With PBEsol, we obtain for SnCuAgTe3 (P21/m, #11) a bulk modulus of 54 GPa.

Calculations on Sr2NF (Fd-3m, #227) with PBEsol yield a bulk modulus of 62 GPa.